- NaSbSeTe (space group R3m, no. 160), (11-20)-oriented surface, 4.2 Å slab: DFT-PBEsol mean distance to the closest neighbouring atom 2.687 Å, geometric slab thickness excluding atomic radii 2.099 Å, min. internuclear distance 2.563 Å
- Li3N (space group P6/mmm), Pb substituting for Li (6-fold site), 1 in 24: DFT (LDA) (remark: doubtful: it includes the strain energy of another functional's geometry) substitution energy E_sub 2.2 eV
- NiN2O6 (space group Pa-3, no. 205), neutral vacant O site, 36 atoms per supercell, pure elements as reference: DFT-PBE E_f 1.2 eV
- CsSbO2 (space group C2/c, no. 15), (001)-oriented surface, 7.1 Å slab: DFT (LDA) CBM depth below vacuum 2.2 eV
- SrAu2O4 (space group I4_1/a, no. 88), neutral vacant Au site, 28 atoms/cell: DFT-r2SCAN total spin moment ms of the cell 3.001 μB, highest spin magnetic moment among all atomic sites 0.556 μB
- ordered GaTe0.25Se0.75 (space group P3m1, no. 156): r²SCAN+D3(BJ) (remark: doubtful: it includes the strain energy of another functional's geometry) formation energy from the elements -0.6 eV/atom
- ordered Sn0.25Ge0.75 (space group P3m1, no. 156), substitutional P on the Sn site, 25% P-doped: vdW-DF-cx average DOS within approximately ±0.4 eV of the Fermi level 0.220 states/eV per atom
- Hf2Zr2NbN5 (space group R3m, no. 160), substitutional O on the N site (next to 3 Hf and 3 Nb), 1 in every 20 substituted: DFT-PBE substitution energy E_sub -1.4 eV
- GeC, neutral antisite C on the Ge sublattice in a sheet, 32 atoms/cell: HSE06+D3(BJ) calculated largest eigenvalue gap in the neighborhood of the Fermi level 2.279 eV, calculated ε(lowest unoccupied) − ε(highest occupied) 2.279 eV
- PtPdNi2Si2 (space group P3m1, no. 156): DFT (LDA) formation energy from the elements -0.5 eV/atom
- θ-Al2O3, (100)-oriented surface, 11.6 Å slab: PBE0@PBE calculated electronic band gap 6.8 eV; vs measured: bulk Al2O3 (θ, C2/m): band gap 7.4 eV
- Ag (space group Fm-3m), (110) surface, 17.6 Å film: LDA (VWN) average DOS within approximately ±0.2 eV of the Fermi level 0.282 states/eV per atom
- Zr2NbN3 (space group P-3m1, no. 164), (10-10)-oriented surface, 8.4 Å slab: DFT-PBE mean distance to the closest neighbouring atom 2.131 Å, geometric slab thickness excluding atomic radii 7.031 Å, min. internuclear distance 1.964 Å
- ordered Ga0.5In0.5Sb (space group P3m1, no. 156), neutral vacant In site, 36 atoms per supercell, pure elements as reference: PBE+D3(BJ) (remark: doubtful: it includes the strain energy of another functional's geometry) E_f 2.1 eV
- 2H-TaS2, nanosheet, 1-layer slab: DFT (LDA) average DOS within approximately ±0.2 eV of the Fermi level 0.757 states/eV per atom
- YScAlN3 (space group P3m1, no. 156), (11-20)-oriented surface, 9.5 Å slab: DFT (LDA) CBM depth below vacuum 2.6 eV
- TaTi3Si4 (space group Pmmm): DFT-PBE formation energy from the elements -0.4 eV/atom
- SnPtS4 (space group P2/m): optB86b-vdW (remark: doubtful: it includes the strain energy of another functional's geometry) formation energy from the elements -0.6 eV/atom
- RbLiS (space group P4/nmm, no. 129), (100)-oriented surface, 8.7 Å slab: DFT-PBE CBM depth below vacuum 1.0 eV
- CoSn2 (space group I4/mcm, no. 140), (101)-oriented surface, 6.1 Å slab: DFT-PBEsol average DOS within approximately ±0.2 eV of the Fermi level 0.719 states/eV per atom
- ordered NbS1.5Se0.5 (space group P3m1, no. 156): PBE+D3(BJ) lattice constant a 3.328 Å, unit-cell edge length c 11.68 Å
- ordered PbS0.5Se0.5 (space group R-3m, no. 166), (11-20)-oriented surface, 8.5 Å slab: DFT-PBE surface energy γ 0.3 J/m²
- WMo2 (space group I4/mmm, no. 139), (001)-oriented surface, 14.1 Å slab: DFT (LDA) average DOS within approximately ±0.2 eV of the Fermi level 0.806 states/eV per atom
- Sc3Au3Ga8 (space group C2/m): DFT-PBE lattice constant a 12.96 Å, cell parameter along the b axis 9.971 Å, unit-cell edge length c 4.178 Å
- InTe (space group R3m, no. 160), nanosheet, N = 2 layers: PBEsol+D3(BJ) valence band maximum below the vacuum level 5.0 eV
- CsAu3S2 (space group P-3m1): rev-vdW-DF2 me* 0.42 m_e
- In6PAs5 (space group P3m1, no. 156): PBE0 calculated largest eigenvalue gap in the neighborhood of the Fermi level 1.106 eV, calculated ε(lowest unoccupied) − ε(highest occupied) 1.106 eV
- ordered InTe0.25Se0.5S0.25 (space group P3m1, no. 156), neutral vacant In site (site 2 of 4), 32 atoms/cell: PBE+D3(BJ) (remark: doubtful: the moment doesn't fit the electron count, so bands are partly filled on this k-mesh) total spin moment ms of the cell 0.556 μB, highest spin magnetic moment among all atomic sites 0.040 μB
- Sb2Se2Te (space group R3m, no. 160), nanosheet, N = 3 layers: PBE+D3(BJ) (remark: doubtful) CBM depth below vacuum 4.2 eV
- Zr3CN (space group R32, no. 155), neutral O interstitial defect, 30 atoms per supercell, pure elements as reference: DFT-PBE (remark: doubtful: it includes the strain energy of another functional's geometry) E_f -5.5 eV
- WRuIr2O8 (space group Cmmm), neutral O interstitial, 24-atom cell: DFT-PBE average DOS within approximately ±0.4 eV of the Fermi level 0.402 states/eV per atom
- SnPb3S2Se2, sheet: WC (remark: doubtful) CBM depth below vacuum 3.3 eV